DFT-r2SCAN predicts that the titanium palladium antimonide Ti6Pd5Sb (Cmmm, orthorhombic) has a maximum local spin magnetic moment μ_spin within a sphere of 0.72 μB.
r²SCAN+U predicts that GdNi(SO4)(OH)3 (Pnma) has a maximum local spin magnetic moment μ_spin within a sphere of 6.88 μB, an average spin splitting in the highest 1 eV of occupied states of 0.007 eV, a mean spin splitting ⟨ΔE_s⟩ of the empty bands (lowest 1 eV) of 0.001 eV and an energy difference E_non-AM − E_AM between the most stable non-altermagnetic and altermagnetic orders of 0.0 meV per magnetic atom.
r²SCAN+rVV10 predicts that the rubidium calcium protactinium telluride Rb2CaPaTe4 (P2/m, monoclinic) has a maximum local spin magnetic moment μ_spin within a sphere of 1.06 μB.
DFT-r2SCAN gives Sc5FeZn4 intermetallic (P4/mmm, tetragonal) a maximum local spin magnetic moment μ_spin within a sphere of 2.40 μB.
r²SCAN+rVV10 gives the thallium magnesium uranium telluride Tl3Mg2UTe6 (C2/m, monoclinic) a maximum local spin magnetic moment μ_spin within a sphere of 1.80 μB.
DFT-r2SCAN predicts that NaCmSiO4 (Pnma, orthorhombic) has a maximum local spin magnetic moment μ_spin within a sphere of 6.36 μB and an energy difference E_non-AM − E_AM between the most stable non-altermagnetic and altermagnetic orders of 0.0 meV per magnetic atom.
r²SCAN+U gives Fe2InO4 (C2/m) a maximum local spin magnetic moment μ_spin within a sphere of 3.63 μB.
DFT-r2SCAN gives V3CrPd12 intermetallic (P4/mmm, tetragonal) a maximum local spin magnetic moment μ_spin within a sphere of 3.51 μB.
DFT-r2SCAN gives the zirconium manganese phosphide Zr6MnP2 (P-62m, hexagonal) a maximum local spin magnetic moment μ_spin within a sphere of 2.65 μB.
DFT-r2SCAN gives Y3Co5B2 (P4/mbm) a maximum local spin magnetic moment μ_spin within a sphere of 1.00 μB, an average spin splitting in the highest 1 eV of occupied states of 0.020 eV and a mean spin splitting ⟨ΔE_s⟩ of the empty bands (lowest 1 eV) of 0.039 eV.
r²SCAN+rVV10 gives the rubidium nickel thorium sulfide RbNiThS3 (Cmcm, orthorhombic) a maximum local spin magnetic moment μ_spin within a sphere of 0.84 μB.
DFT-r2SCAN gives the uranium cobalt germanide U2Co3Ge (P63/mmc, hexagonal) a maximum local spin magnetic moment μ_spin within a sphere of 1.01 μB and an energy difference E_non-AM − E_AM between the most stable non-altermagnetic and altermagnetic orders of -8.0 meV per magnetic atom.